When Se-site-doped 2H-MoSe2 (P63/mmc) with an atomic ratio S/(Se + S) of 2.08% (6.7×10²⁰ cm⁻³) (bulk layered crystal, periodic array of neutral dopants, at the undoped r2SCAN+rVV10 lattice, no spin-orbit coupling) is calculated with HSE06 on r²SCAN+rVV10 geometries (remark: not checked against measurements), the valence-band shift ΔE_v relative to the undoped crystal, aligned at the host cores is 0.006 eV, the remaining spectral weight at the top of the valence band is 100 %, the S character of the VBM is 0.7 %, the dopant-induced CB edge shift (host-core reference) is 0.009 eV, the remaining spectral weight at the bottom of the conduction band is 99 % and the S character of the CBM is 0.4 %.
When the gas-phase reaction Nb((CH3)3CN)(N(CH3)2)3 + CH3OH → Nb((CH3)3CNH)(N(CH3)2)3(CH3O) is calculated with ωB97X-D3(BJ), the Δ_rS(298 K, 1 bar) is -163.9 J/(mol K) and the change in zero-point energy on reaction is 6.6 kJ mol⁻¹.
When an O atom (neighbours Ga at 1.86 Å (which has 5 O), Ga at 1.87 Å (5 O), Ga at 1.94 Å (5 O); 2.64 Å from the defect) at an O vacancy (charge 0; the missing O was bonded to 1 In, 1 Ga and 1 Zn; nearest metals In at 2.3 Å, Zn at 2.3 Å, Ga at 2.6 Å, Ga at 2.6 Å and Zn at 3.2 Å) in amorphous In-Ga-Zn-O (In:Ga:Zn = 1:4:1) (1 eV broadening, energy scale calibrated to ZnO's measured peak) is calculated with r²SCAN with a full core hole (remark: not checked against measurements; a learned potential made the glass; it may ionize in a larger cell; includes a lasting rearrangement of the glass), the oxygen K-edge photoabsorption cross section at peak 1 of 3 is 1.25 Mb, the O K-edge absorption cross section at the 2nd of 3 peaks is 0.55 Mb and the O K-edge NEXAFS cross section at the 3rd of 3 maxima is 1.14 Mb.
We ran binary-encounter-Bethe (BEB) theory on G0W0 levels//ωB97X-D3(BJ) on gaseous TiMe (name: methyltitanium) (remark: not checked against measurements) and found that its total EI cross section (50 eV) is 9.07 Å², its total EI cross section (70 eV) is 9.16 Å², its total EI cross section (100 eV) is 8.68 Å², its total EI cross section (200 eV) is 6.74 Å², its total EI cross section (500 eV) is 3.93 Å² and its total EI cross section (1000 eV) is 2.38 Å².
We ran binary-encounter-Bethe (BEB) theory on G0W0 levels//ωB97X-D3(BJ) on gaseous SF3 (name: sulfur trifluoride) (remark: this method missed its lab check) and found that its peak total electron-impact ionisation cross-section is 6.53 Å².
We ran r²SCAN + T-matrix and Boltzmann transport on Br incorporated on the O sublattice in zinc oxide (ZnO) (charge +1, no free-carrier scattering, 1e20 defects/cm³, averaged over directions) (remark: this method missed its lab check on dopants that give free carriers; the defect's scattering is probably a little low) and found that its κ_L (300 K, defect IFC perturbation only) is 35.3 W/(m K).
We ran HSE06-D3(BJ)//r²SCAN+rVV10 on the etch step CHF3(g) → CHF2 (on 1 O and 1 Ti) + F (on 1 Ti) (CHF3 breaking its C-F bond) on pristine tetragonal SrTiO3(001) with TiO2 termination (1.21 nm² cell) (remark: not checked against measurements) and found that its E(TS) − E(adsorbed state) is 1.61 eV, its E_TS relative to the separated reactants is 1.06 eV, its reverse barrier is 3.35 eV and its max_(i<j) (E_j − E_i) along the reaction path is 1.61 eV.
We ran LC-ωPBE-D3(BJ)/SMD//B3LYP-D4 on the Si-O bond of Si(OH)3-OB(OH)2 (model cluster of borosilicate glass) cleaved in water by HF with added H3PO4 (3 further explicit waters, etchant at 1 mol/L, its parts already together, an alternative to the lowest path found, associative path) (remark: this method missed its lab check) and found that its Gibbs energy of activation at 25 °C taken as the largest increase from the reactants or any preceding minimum is 66.4 kJ mol⁻¹.